Simulation summary

DFT (LDA) run on K₃Cl₂I [P6̄m2], 4 GPa finished: conduction-band effective mass = 0.41 m0
DFT-PBEsol run on InGaSeTe [R3m] finished: conduction-band effective mass = 0.06 m0
DFT (LDA) run on SnCSiO6 [P2] finished: conduction-band effective mass = 0.64 m0
DFT-PBEsol run on PbCd₅S₂Se₄ [Cm], -0.75% uniaxial strain parallel to [010] finished: conduction-band effective mass = 0.20 m0
DFT-PBEsol run on Ta₂O₅ [Pmmn], under uniaxial strain of -1.5% in the [001] direction, other dimensions fixed finished: conduction-band effective mass = 0.40 m0
optB86b-vdW run on Ge2N2O [Cc], +0.5% uniaxial strain along [010] finished: conduction-band effective mass = 0.31 m0
PBE+D3 run on Ge₃Si₃N₈ [Imm2], [001]–[010] shear strain: +0.75% finished: conduction-band effective mass = 0.36 m0
GFN1-xTB (tight binding) run on wurtzite BN, (112̄0) biaxial strain, ε = +1.6% finished: conduction-band effective mass = 1.27 m0
DFT-PBEsol run on KLi₆BiO₆ [R3̄m], +0.5% uniaxial strain parallel to [11̄00] finished: conduction-band effective mass = 0.49 m0
DFT-PBE run on Te6O11Br2 [Cmcm], +3% shear strain between [001] and [010] finished: conduction-band effective mass = 0.89 m0
DFT-PBEsol run on Cs₂CdSnBr₂Cl₄ [I4/mmm] finished: conduction-band effective mass = 0.29 m0
DFT-r2SCAN run on SrReH₉ [P6₃/mmc] finished: conduction-band effective mass = 1.38 m0
DFT (LDA) run on cubic CaZrO₃ finished: conduction-band effective mass = 0.49 m0
DFT-PBE run on InAl₃P₂As₂ [Pmm2], +0.8% uniaxial strain parallel to [100] finished: conduction-band effective mass = 0.31 m0
GLLB-SC run on Zr2S3Se [P3m1] finished: conduction-band effective mass = 0.62 m0
DFT (LDA) run on Al₂InGaO₆ [P3̄m1] finished: conduction-band effective mass = 0.29 m0